Calculated properties

[PBE0-D3(BJ) on r²SCAN+rVV10 geometries] non-crystalline SiCN hydrogenated to 39 at.% H (cell formula Si36N22C28H54), reaction Si-C + HCl → Si-Cl + H-C of one molecule with one Si-C bond, a single typical 1.87 Å bond between the attacked Si (bound to 1 N, 3 C) and the leaving C (bound to 2 H, 2 Si, angles to the bond 105°, 113°, 117°) (remark: barely checked against measurements; the glass is a bond-switching model; probably about 0.2 eV too low, to judge by coupled cluster on molecules; the highest of 2 saddles): transition state energy ETS (referenced to the free gas and pristine glass) = 1.78 eV, activation energy relative to the molecule's lowest-energy state next to the bond = 2.15 eV
[r²SCAN+rVV10] amorphous HfSiO4, reaction Hf-O + H2 → Hf-H + H-O of one molecule with one Hf-O bond, at one 2.06 Å bond picked as typical, with the attacked Hf bonded to 6 O, and the leaving O to 3 Hf at angles of 111° and 115° to the bond, with the molecule beside it, before it reacts (remark: a learned potential made the glass): Hf(attacked)–O(leaving) distance = 2.05 Å, Hf(attacked)–H(attacking, from the molecule) distance = 3.22 Å, distance between the molecule's attacking and transferred hydrogen atoms = 0.75 Å, interatomic distance between the departing O and the migrating H = 2.43 Å
[r²SCAN with semicore states] a-InGaZnO4 (cooling rate 270 K/ps), O atom (bonded to 1 In, 1 Ga and 1 Zn at 1.84 to 2.10 Å), quenched structure 3, no defects (remark: such values missed their lab check; a learned potential made the glass; the sign means little, as η is near 1): NQCC C_Q for ¹⁷O = -4.11 MHz
[DFT-PBEsol] charge-compensated Be-doped tetragonal HfO2 (P42/nmc) with Be on 3.12% of cation sites and vacancies on 1.56% of O sites, εxx = εyy = 0% referred to the polar phase's (001) plane, this phase's own lowest-energy orientation, one SQS realization, Hf31BeO63 (remark: not checked against measurements; the tetragonal cell is distorted, and is tetragonal only on average): shortest axis of the pseudocubic unit cell = 5.033 Å, second-longest pseudocubic lattice parameter = 5.046 Å, pseudocubic long-axis length = 5.229 Å
[PBEsol on rescaled r²SCAN geometries] Cu (space group Fm-3m), free-standing 2.27 nm thick (111) film, 11 atomic layers, 300 K, current along [1-21] (remark: not checked against measurements): ballistic conductance per unit width G/W = 32.4 G₀/nm, G_ballistic/A = 1.11 ×10¹⁵ S/m², ballistic conductance per area normalized to the bulk value = 0.976, conductivity relative to bulk at the same constant relaxation time = 0.946
[DFT (r2SCAN)] GaN (gallium nitride), nitrogen-phosphorus pair (N_i–P_N), ground-state configuration in each charge state (remark: not checked against measurements): lowest eigenvalue of the elastic dipole tensor in charge state -1, with the Fermi level at the VBM (positive for lattice expansion) = 26.6 eV, middle principal elastic dipole moment at charge -1, Fermi level at VBM (sign convention: positive expands the crystal) = 28.1 eV, largest principal elastic dipole component, q = -1, Fermi level referenced to and set at the VBM (positive sign for lattice dilation) = 29.2 eV
[harmonic transition-state theory on rev-vdW-DF2] reaction CH3OH* → CH3O* + H* on Ru/Si-terminated CsCl-type RuSi(110) (remark: this method missed its lab check on barriers): log10 of the forward rate constant in s⁻¹ at 200 °C = 7.1, log10 of the forward rate constant in s⁻¹ at 300 °C = 8.1, log10 of the forward rate constant in s⁻¹ at 400 °C = 8.7, 300 °C reverse rate constant per site at unit coverages, log10(k/s⁻¹) = 5.0, log10 of the reaction probability per incident gas molecule at 300 °C = -3.4
[ωB97M-V//PBE0-D3(BJ)] gas-phase reaction SiHMe(OEt)2 + HF → SiHMeF(OEt) + EtOH (remark: not checked against measurements; the barrier from the reactants' complex may be much higher): enthalpy of activation, ΔH‡, at T = 298 K for a single step, with separated reactants as the zero of enthalpy = 43.6 kJ/mol, Δ‡G (one step, 298 K, 1 bar, from separated reactants) = 90 kJ/mol, Δ‡G (one step, 500 K, 1 bar, from separated reactants) = 122 kJ/mol, Δ‡G (one step, 700 K, 1 bar, from separated reactants) = 155 kJ/mol